Computed values

fluorite CdF2, 2.5 GPa
functional: PET-OMAD-S (machine-learned potential)
bulk modulus K: 118 GPa
experiment: CdF2 (Fm-3m) at ambient pressure: bulk modulus 106 GPa